Simulation summary

Lu2O3 [Ia-3], (111) surface by DFT-r2SCAN → E_vac − E_VBM 5.7 eV
(100) orthorhombic BeMgSiO4 surface [Pnma] by DFT-r2SCAN → E_vac − E_VBM 7.6 eV
(111) cubic Sn2Ba6NH surface [Fm-3m] by DFT-r2SCAN → E_vac − E_VBM 2.5 eV
(001) monoclinic Se8S surface [P2/c] by r²SCAN+rVV10 → E_vac − E_VBM 5.4 eV
(012) calcium metagermanate perovskite surface [Pnma] by DFT-r2SCAN → E_vac − E_VBM 6.8 eV
IrSiS [P21/c], (100) surface by DFT-r2SCAN → E_vac − E_VBM 5.6 eV
(001) monoclinic Sn4PS2Cl surface [C2] by r²SCAN+rVV10 → E_vac − E_VBM 4.7 eV
(100) triclinic LiGeTe2 surface [P-1] by DFT-r2SCAN → E_vac − E_VBM 4.7 eV
orthorhombic Tl2Cd3Te4 (thallium cadmium telluride) [Ibam], (001)-oriented surface by DFT-r2SCAN → E_vac − E_VBM 4.5 eV
ZnAlNOF6 [Pnma], (101) surface by DFT-r2SCAN → E_vac − E_VBM 7.6 eV
(001) monoclinic Co2Ni4KRbO12 surface [C2/m], spin polarization neglected by r²SCAN+U → E_vac − E_VBM 3.2 eV
(11-1) monoclinic Al2KGeAs surface [P2/m] by r²SCAN+rVV10 → E_vac − E_VBM 3.7 eV
orthorhombic TlAuS (thallium gold sulfide) [Cmcm], (100)-oriented surface by DFT-r2SCAN → E_vac − E_VBM 4.9 eV
(001) monoclinic GeSeS surface [P21/c] by DFT-r2SCAN → E_vac − E_VBM 6.3 eV
Ca4ZrTi3Si4O20 [P-1], (11-1) surface by DFT-r2SCAN → E_vac − E_VBM 6.7 eV
(11-20) rhombohedral silver metaniobate surface [R3c] by DFT-r2SCAN → E_vac − E_VBM 6.4 eV
(001) tetragonal hafnium germanate surface [I41/a] by DFT-r2SCAN → E_vac − E_VBM 7.9 eV
(102) tetragonal Ga2ZnGeN4 surface [I-42m] by DFT-r2SCAN → E_vac − E_VBM 5.6 eV
(110) orthorhombic Be2GeN2 surface [Cmc21] by DFT-r2SCAN → E_vac − E_VBM 5.2 eV
rhombohedral LuBi3O6 (lutetium bismuth oxide) [R-3], (11-20)-oriented surface by DFT-r2SCAN → E_vac − E_VBM 4.7 eV
cubic Ce3Be3Al2O12 (cerium beryllium aluminum oxide) [Ia-3d], (110)-oriented surface by DFT-r2SCAN → E_vac − E_VBM 6.3 eV
cubic Tl2SnI6 (thallium tin iodide) [Fm-3m], (111)-oriented surface by DFT-r2SCAN → E_vac − E_VBM 6.3 eV
(100) cubic TaKSb2O6 surface [Pa-3] by r²SCAN+U → E_vac − E_VBM 4.9 eV
GaS [C2/m], (20-1) surface by r²SCAN+rVV10 → E_vac − E_VBM 6.1 eV; vs experimental value: GaS (P63/mmc): ionisation energy 6.5 eV
trigonal Cs2TiMo3O12 (cesium titanium molybdenum oxide) [P321], (10-10)-oriented surface by DFT-r2SCAN → E_vac − E_VBM 8.3 eV
LuSbS3 [Pnma], (001) surface by r²SCAN+rVV10 → E_vac − E_VBM 6.2 eV
BiInS2 [R-3m], (0001) surface by r²SCAN+rVV10 → E_vac − E_VBM 4.6 eV
(001) monoclinic Li2GeSe2 surface [P21/m] by r²SCAN+rVV10 → E_vac − E_VBM 4.0 eV
(010) orthorhombic BeSiP2 surface [Pna21] by DFT-r2SCAN → E_vac − E_VBM 5.8 eV
(103) tetragonal Nb2TaB3O12 surface [I41/amd] by DFT-r2SCAN → E_vac − E_VBM 7.5 eV
tetragonal ZnBeTe2 (zinc beryllium telluride) [P-4m2], (112)-oriented surface by r²SCAN+rVV10 → E_vac − E_VBM 5.5 eV
(100) cubic trigermanium tetranitride surface [P-43m] by DFT-r2SCAN → E_vac − E_VBM 5.6 eV